Pd(001)/wz-AlN(0001)/Pd(001) heterostructure under short-circuit conditions, 8 cation layers thick, fcc Pd strained to match the film, abrupt interfaces, single domain / r2SCAN+rVV10 (remark: not checked against measurements) / P⊥ (E = 0, mid-film structure, vs. layered hexagonal): 133.9 μC cm⁻² / mid-film electric displacement: 132.8 μC cm⁻² / strain normal to the interface at the film's mid-thickness, taking bulk with the same in-plane lattice as zero: -0.1 % / mean out-of-plane polar cation–anion off-centring in the bulk material: 0.59 Å
Au(001) top electrode / P4mm PbTiO3(001) / SrO-terminated SrRuO3(001) bottom electrode stack under short-circuit conditions, TiO2-ended film 17 cation planes thick, cubic perovskite SrRuO3 and fcc Au in-plane matched to the film, abrupt single-domain, polarization pointing down / r2SCAN+rVV10 (remark: not checked against measurements; the top electrode is strained by up to 5.7%; carriers spilled into the film in r2SCAN+rVV10, so barriers and fields reflect a pinned band edge, not the interface) / thickness-direction zero-field polarization of the structure midway through the film: 63.6 μC cm⁻²